r²SCAN predicts that AlFeMnRh (space group P-4m2, tetragonal) has a total magnetic moment per atom of 0.52 μB per atom.
r2SCAN+U+rVV10 predicts that Cl5CoCsPb (space group C2/c, monoclinic) has a V/N of 32.6 Å^3/atom.
r²SCAN predicts that K2TlAl3F12 (space group R-3m) has an aluminum 3p occupation number per atom of 0.5, an occupied Al 3p band centre relative to the VBM of -5.40 eV, a fluorine 2p occupation number per atom of 5.7 and an occupied F 2p band centre relative to the VBM of -3.76 eV.
r²SCAN predicts that C4Hf6P (space group Cmcm, orthorhombic) has a PDOS(E_F) of hafnium 5d orbitals per eV per atom of Hf of 0.25, a PDOS(E_F) of carbon 2p orbitals per eV per atom of C of 0.049 and a PDOS(E_F) of phosphorus 3p orbitals per eV per atom of P of 0.036.
r2SCAN+rVV10 predicts that C24H38N6O4P2PdS4 (space group P-1) has a nearest-neighbour bond length d(P–S) of 2.01 Å and a nearest-neighbour bond length d(Pd–S) of 2.31 Å.
r²SCAN gives WCrP2 (space group Pmc21) a PDOS(E_F) of tungsten 5d orbitals per eV per atom of W of 0.72, a PDOS(E_F) of chromium 3d orbitals per eV per atom of Cr of 0.91 and a PDOS(E_F) of phosphorus 3p orbitals per eV per atom of P of 0.096.
r²SCAN predicts that As5GeSc6 (space group C2/m, monoclinic) has a calculated band-gap energy of 0.00 eV.
r²SCAN gives BaC2O4 (space group P-1, triclinic) an elastic stiffness C24 of 14.1 GPa, an elastic stiffness C25 of -11.1 GPa, an elastic stiffness C26 of 4.5 GPa, an elastic stiffness C34 of 21.8 GPa, an elastic stiffness C35 of -6.4 GPa and an elastic stiffness C36 of -2.7 GPa.
r2SCAN shifted to the HSE06 gap gives F2IK (space group R-3m, rhombohedral) a photon energy at which the direct absorption coefficient reaches 1 μm⁻¹ of 6.06 eV, a calculated blueshift of the absorption onset from the bandgap of 2.99 eV, a photon energy at which the direct absorption coefficient reaches 10 μm⁻¹ of 6.45 eV, an absorption coefficient at 589 nm from direct transitions of 0.00 per μm and a theoretical maximum power conversion efficiency of a 0.5 μm thick solar cell from direct absorption of 0.0 %.
r²SCAN gives Mn4TaTi (space group F-43m, cubic) a mean Bader atomic volume of titanium of 10.3 Å^3, a mean Bader atomic volume of tantalum of 16.7 Å^3 and a mean Bader atomic volume of manganese of 13.6 Å^3.
r2SCAN+rVV10 predicts that C28H32ClCuN8S4 (space group I-4) has an energy above the hull (EAH) of 162 meV per atom, an atomisation energy per atom of 4.78 eV atom⁻¹ and a ρ of 1.47 g/cm³.
r²SCAN gives Li8Se6U (space group R-3, rhombohedral) a largest local spin moment inside an integration sphere of 2.00 μB.
r2SCAN + spin-orbit coupling predicts that Na2Ca3Al2F14 (space group I213) has a SOC-induced valence-band spin splitting of 4 meV and a conduction band spin-splitting energy of 0.00 meV.
r²SCAN predicts that InNi4Ti5 (space group P4/m, tetragonal) has an indium 5p occupation number per atom of 2.7 and an occupied In 5p band center relative to the Fermi level of -3.25 eV.
r²SCAN gives Ag2MgGeS4 (space group I-4) a splitting of the top two valence bands of 0.15 eV.
r²SCAN predicts that RbZn2P3O10 (space group C2/c) has a mean Bader atomic volume of rubidium of 28.2 Å^3, a mean Bader atomic volume of zinc of 11.2 Å^3, a mean Bader atomic volume of phosphorus of 2.9 Å^3 and a mean Bader atomic volume of oxygen of 17.9 Å^3.
r²SCAN predicts that F8OsRb2 (space group Imm2, orthorhombic) has a rubidium 4p occupation number per atom of 6.0, an occupied Rb 4p band centre relative to the VBM of -9.13 eV, an osmium 5d occupation number per atom of 4.7, an occupied Os 5d band centre relative to the VBM of -5.52 eV, a fluorine 2p occupation number per atom of 5.5 and an occupied F 2p band centre relative to the VBM of -4.14 eV.
r²SCAN gives MgNi2Si (space group Pnma, orthorhombic) a density of electronic states at ε_F of 0.37 per eV per atom.
r2SCAN shifted to the HSE06 gap + spin-orbit coupling predicts that Ba2BiI (space group R-3m, rhombohedral) has a calculated blueshift of the absorption onset from the bandgap of 0.22 eV, a photon energy at which the direct absorption coefficient reaches 10 μm⁻¹ of 1.78 eV, an absorption coefficient at 589 nm from direct transitions of 17 per μm and a theoretical maximum power conversion efficiency of a 0.5 μm thick solar cell from direct absorption of 24.3 %.
r²SCAN gives LuNi2B2 (space group C2/c) a mean Bader effective charge Q_B of Lu of 1.74 e, a mean Bader effective charge Q_B of Ni of -0.34 e and a mean Bader effective charge Q_B of B of -0.53 e.
r²SCAN gives HfPdSi (space group P-62m, hexagonal) an imaginary part of the interband dielectric function at 3 eV of 17 and an imaginary part of the interband dielectric function at 5 eV of 10.
r²SCAN gives CaMnOS (space group Pnma, orthorhombic) an energy above the hull (EAH) of 0.0 meV per atom, an atomisation energy per atom of 4.98 eV atom⁻¹ and a ρ of 3.28 g/cm³.
r²SCAN gives AlF6Na2Rb (space group P2_1/c, monoclinic) an energy above the hull (EAH) of 70 meV per atom, an atomisation energy per atom of 4.54 eV atom⁻¹ and a ρ of 3.26 g/cm³.
r2SCAN+rVV10 shifted to the HSE06 gap predicts that HfS6Zr2 (space group C2/m, monoclinic) has a long-wavelength refractive index of 2.84, an ε_∞ of 8.05, a n(589 nm) of 3.30, a long-wavelength birefringence of 0.390, a birefringence at 589 nm of 0.557 and a photon energy at which the direct absorption coefficient reaches 1 μm⁻¹ of 2.35 eV.